Computed values

Calculations on MoGeSi in Pnma ((001)-plane biaxial strain: +1.2%) with GGA-PBE yield a computed band gap of 0.00 eV.